| Compound | Symmetry | Case | measured | Functional | Remark | Result |
|---|---|---|---|---|---|---|
| PtPdSi2 | P21/m | Ge on the Si site (site 1 of 2), under -3% of biaxial strain in the (010) plane (on the ordered crystal's own axes), 25% Ge | - | r²SCAN | - | density of states within about 0.4 eV of the Fermi level 0.224 states/eV per atom |
| Al4Se3S | P3m1 | neutral Al vacancy (site 3 of 4), 32-atom cell | - | PBE+D3(BJ) | doubtful: the moment doesn't fit the electron count, so bands are partly filled on this k-mesh | net spin moment of the cell 0.556 μB; largest spin moment on one atom 0.025 μB |
| Mo | Im-3m | Hf substituting for Mo, 1 in 32 | - | PET-OMat-S (machine-learned potential) | - | substitution energy -0.4 eV |
| In3P2As | P3m1 | - | - | WC | - | calculated gap between filled and empty levels 0.047 eV |
| (110)-oriented cubic zirconium nitride surface | - | 11.3 Å film | ZrN (Fm-3m): work function 3.9 eV | PBEsol | - | work function 2.8 eV |
| (10-10)-oriented hcp cadmium surface | P63/mmc | 12.7 Å film | Cd (phase not stated): mean surface energy 0.675 J/m² (563 to 573 K) | r2SCAN+rVV10 | doubtful: it includes the strain energy of another functional's geometry | surface energy 0.6 J/m2 |
| Ta2AsP | P-6m2 | (11-20) surface, 10.0 Å film | - | PBE | doubtful: it includes the strain energy of another functional's geometry | surface energy 2.3 J/m2 |
| (11-20)-oriented Fe2SeTe surface | P-6m2 | 8.0 Å film | - | WC | doubtful: it includes the strain energy of another functional's geometry | surface energy 1.0 J/m2 |